Crystal, Symmetry, Case, Method, Remark, Result
monoclinic Ba5AcS6, C2/m, -, r²SCAN+rVV10, -, mean Bader charge on barium atoms 1.40 e; mean Bader charge on actinium atoms 1.99 e; mean Bader charge on sulfur atoms -1.50 e
triclinic AuNbF10, P-1, -, r²SCAN+rVV10, -, linear pressure coefficient of E_g -21.7 meV/GPa; calculated volume deformation potential of the band gap a_V 0.30 eV; calculated volume deformation potential of the minimum direct band gap 0.25 eV; inverse volume compressibility 13.9 GPa
orthorhombic Sr2TlSi2, Cmmm, -, r2SCAN meta-GGA, -, mean Bader charge on strontium atoms 1.34 e; mean Bader charge on thallium atoms -0.84 e; mean Bader charge on silicon atoms -0.92 e
La6O8Se, R-3, -, r²SCAN shifted to the HSE06 gap, -, energy at which direct absorption first reaches 1 per micrometre 4.76 eV; calculated excess of the optical onset over the energy gap 0.27 eV; energy at which direct absorption first reaches 10 per micrometre 5.19 eV; direct optical absorption coefficient α at λ = 589 nm 0.00 per μm; maximum theoretical PV efficiency for a 0.5-micrometer-thick absorber (direct absorption only) 0.0 %
tetragonal FeCo6, I4/mmm, -, r2SCAN meta-GGA, -, V/N 11.1 Å³/atom
rhombohedral Ba2Pt6SiP, R-3m, -, r2SCAN meta-GGA, -, enthalpy of formation -0.90 eV atom⁻¹
orthorhombic Ca2SnS3, Immm, tin-119 Mössbauer spectra, r2SCAN meta-GGA, -, Sn isomer shift δ (vs. CaSnO3 or SnO2) 4.04 mm/s; tin quadrupole splitting Δ 0.47 mm/s; principal EFG component V_zz at the Sn site -5.72 ×10²¹ V/m²; EFG asymmetry (Sn) 0.03
hexagonal BaMg2, P6_3/mmc, -, r2SCAN meta-GGA, -, average atomic basin volume of barium from Bader analysis 34.3 Å3; average atomic basin volume of magnesium from Bader analysis 33.7 Å3
K2Zn(H2P2O7)2·2H2O, P-1, -, r2SCAN meta-GGA, -, effective hole mass along a direction 5 degrees from the crystallographic b axis 5.4 m₀; valence-band hole effective mass at an angle of 15° to c 7.6 m₀
SrRuAs2, P4/nmm, -, r2SCAN meta-GGA, -, average atomic basin volume of strontium from Bader analysis 18.9 Å3; average atomic basin volume of ruthenium from Bader analysis 18.0 Å3; average atomic basin volume of arsenic from Bader analysis 26.2 Å3
hexagonal calcium hydroxide bromide, P6_3mc, -, r²SCAN with spin–orbit coupling, -, spin splitting ΔE_VB 0.00 meV; conduction-band spin splitting Δ_c 0.00 meV
Na2CdUBr8, P2/m, -, r²SCAN+U, -, "electron density-of-states effective mass 7.5 m₀; conduction-band effective DOS at 300 K 5.2e+20 cm^-3; energy separation to the next conduction band of the same spin 0.00 eV; exchange splitting between the conduction band minima of the two spin channels 1.01 eV; hole effective mass 12 m₀; m*_DOS,h 6.5 m₀"
L12 NbRu3, -, -, r2SCAN meta-GGA, -, niobium 4d density of states at the Fermi energy per eV per niobium atom 0.60; ruthenium 4d density of states at the Fermi energy per eV per ruthenium atom 1.02
Mn2VO4(OH), Pnma, -, r²SCAN+U, -, 1s orbital population per H atom (occupied states) 0.3; DOS-weighted average of E − E_VBM over occupied H 1s states -7.75 eV
monoclinic KDy(SO4)2·H2O, P2_1/c, -, r²SCAN shifted to the HSE06 gap, 4f levels left out, energy at which direct absorption first reaches 1 per micrometre 7.82 eV; calculated excess of the optical onset over the energy gap 0.21 eV; energy at which direct absorption first reaches 10 per micrometre 8.60 eV; direct optical absorption coefficient α at λ = 589 nm 0.00 per μm; maximum theoretical PV efficiency for a 0.5-micrometer-thick absorber (direct absorption only) 0.0 %
orthorhombic Sr2Cu2O5, Ima2, -, r2SCAN meta-GGA, -, nearest-neighbour Cu–O distance 1.82 Å; nearest-neighbour Sr–O distance 2.49 Å
monoclinic Cu2HgSnTe2S2, C2, -, HSE06 with spin–orbit coupling, -, electron effective mass along the lightest direction 0.089 m₀; conduction-band effective mass along the heaviest axis 0.11 m₀; electron density-of-states effective mass 0.087 m₀; conduction-band effective DOS at 300 K 6.4e+17 cm^-3; hole effective mass 0.63 m₀; m_h* in the lightest direction 0.46 m₀
Ba3Ag2Zn9, Immm, -, r2SCAN meta-GGA, -, average atomic basin volume of barium from Bader analysis 29.2 Å3; average atomic basin volume of silver from Bader analysis 24.5 Å3; average atomic basin volume of zinc from Bader analysis 21.0 Å3
Ba2BiMnS5, Cmc21, -, r²SCAN+rVV10 shifted to the HSE06 gap, -, calculated excess of the optical onset over the energy gap 0.18 eV; energy at which direct absorption first reaches 10 per micrometre 0.89 eV; direct optical absorption coefficient α at λ = 589 nm 11 per μm; maximum theoretical PV efficiency for a 0.5-micrometer-thick absorber (direct absorption only) 17.6 %
Nb5Si2As, I4/mcm, -, r2SCAN meta-GGA, -, stiffness coefficient c11 377 GPa; stiffness coefficient c12 112 GPa; stiffness coefficient c13 126 GPa; stiffness coefficient c33 330 GPa; stiffness coefficient c44 128 GPa; stiffness coefficient c66 113 GPa
V5Mo4Co, P4/mmm, -, r2SCAN meta-GGA, -, mean Bader charge on vanadium atoms 0.70 e; mean Bader charge on molybdenum atoms -0.64 e; mean Bader charge on cobalt atoms -0.93 e
trigonal Hf8C3P2N3, P-3m1, -, r2SCAN meta-GGA, -, hafnium 5d density of states at the Fermi energy per eV per hafnium atom 0.29; carbon 2p density of states at the Fermi energy per eV per carbon atom 0.048; phosphorus 3p density of states at the Fermi energy per eV per phosphorus atom 0.086; nitrogen 2p density of states at the Fermi energy per eV per nitrogen atom 0.063
orthorhombic NbRh5Pt6, Immm, -, HSE06 hybrid DFT, -, calculated VBM–CBM gap 0.00 eV
tetragonal FrGa3, I-4m2, -, r2SCAN meta-GGA, -, minimum Ga–Ga interatomic distance 2.48 Å; nearest-neighbour Fr–Ga distance 3.76 Å; minimum Fr–Fr interatomic distance 3.78 Å